Ba2 Pd1 Sr2 (P4/mmm) / DFT-r2SCAN / ρλ product along [001]: 44.21 10⁻¹⁶ Ω m²
Al3 Cu2 Nb1 (P4/mmm), in the unit cell of NbPd2Al3 / DFT-PBEsol / ρλ product along [001]: 11.67 10⁻¹⁶ Ω m²
Al2 Ga1 La1 Pt1 (I4mm) / DFT-r2SCAN / ρλ product along [001]: 21.50 10⁻¹⁶ Ω m²
Ge1 Pt1 Sr1 Zn2 (I4mm), in the unit cell of SrMg2PtGe / DFT-PBEsol / ρλ product along [001]: 11.36 10⁻¹⁶ Ω m²
As2 Ca1 Ni2 Y1 (P-3m1) / DFT-r2SCAN / ρλ product along [001]: 1340 10⁻¹⁶ Ω m²
Cu1 Sc1 Sn1 (P63mc) / DFT-PBEsol / ρλ product along [001]: 90.34 10⁻¹⁶ Ω m²
Cu1 Hf1 Zr1 (P4/nmm) / DFT-PBEsol (remark: doubtful) / ρλ product along [001]: 24.32 10⁻¹⁶ Ω m²
Au2 Cu1 In1 Sn2 (R3m) / DFT-r2SCAN / ρλ product along [001]: 14.17 10⁻¹⁶ Ω m²
Ag2 Al3 La1 (P6/mmm) / DFT-r2SCAN / ρλ product along [001]: 23.11 10⁻¹⁶ Ω m²
hexagonal HfB2 / DFT-r2SCAN / ρλ product along [001]: 23.27 10⁻¹⁶ Ω m²
Ag2 Ca1 Ga3 (P6/mmm) / DFT-r2SCAN / ρλ product along [001]: 12.75 10⁻¹⁶ Ω m²
Mo1 Nb1 Ti4 (P3m1) / DFT-r2SCAN / ρλ product along [001]: 13.48 10⁻¹⁶ Ω m²
As1 Nb1 Ti1 (P4/nmm), in the unit cell of ScNbAs / DFT-r2SCAN / ρλ product along [001]: 19.83 10⁻¹⁶ Ω m²
SrMgTiPt2 (I-4m2) / DFT-r2SCAN / ρλ product along [001]: 28.28 10⁻¹⁶ Ω m²
IrCuGa4 (I422) / DFT-PBEsol / ρλ product along [001]: 13.38 10⁻¹⁶ Ω m²
Nb1 Pd3 V2 (P4/mmm) / DFT-r2SCAN / ρλ product along [001]: 8.162 10⁻¹⁶ Ω m²
In1 Ni2 Si2 (I4/mmm), in the unit cell of MgNi2Si2 / DFT-PBEsol / ρλ product along [001]: 7.969 10⁻¹⁶ Ω m²
As1 Nb1 Sc1 (P4/nmm) / DFT-r2SCAN / ρλ product along [001]: 29.93 10⁻¹⁶ Ω m²
Al1 Ca1 Cu1 (P4/nmm), in the unit cell of CaPtAl / DFT-r2SCAN / ρλ product along [001]: 31.45 10⁻¹⁶ Ω m²
Au2 In1 Pd1 Sb1 (P3m1) / DFT-r2SCAN / ρλ product along [001]: 17.48 10⁻¹⁶ Ω m²
C3 Si2 W1 (P3m1) / DFT-PBEsol / ρλ product along [001]: 51.13 10⁻¹⁶ Ω m²
Sc2Zn3Ge (R-3m) / DFT-r2SCAN / ρλ product along [001]: 15.68 10⁻¹⁶ Ω m²
Ag1 Zn3 (I4/mmm) / DFT-PBEsol / ρλ product along [001]: 9.723 10⁻¹⁶ Ω m²
As1 B3 N2 (P3m1) / DFT-r2SCAN / ρλ product along [001]: 54.64 10⁻¹⁶ Ω m²
Ca1 Cu2 Zn2 (I4/mmm) / DFT-PBEsol / ρλ product along [001]: 13.39 10⁻¹⁶ Ω m²
Ba1 Ga1 Pt1 Sr1 (R3m) / DFT-r2SCAN (remark: doubtful: two programs disagree under PBEsol) / ρλ product along [001]: 28.21 10⁻¹⁶ Ω m²
Hf1 La1 Pd2 (P4/mmm) / DFT-PBEsol / ρλ product along [001]: 13.05 10⁻¹⁶ Ω m²
Ir3 Si1 V2 (P4/mmm) / DFT-r2SCAN / ρλ product along [001]: 16.00 10⁻¹⁶ Ω m²
Au2 In1 Ta2 (I4/mmm) / DFT-r2SCAN / ρλ product along [001]: 14.06 10⁻¹⁶ Ω m²
In1 Mg5 (R32) / DFT-PBEsol / ρλ product along [001]: 9.895 10⁻¹⁶ Ω m²
La2AgAu (R-3m) / DFT-PBEsol / ρλ product along [001]: 9.405 10⁻¹⁶ Ω m²
Mg1 Ti1 (P4/nmm) / DFT-PBEsol / ρλ product along [001]: 43.65 10⁻¹⁶ Ω m²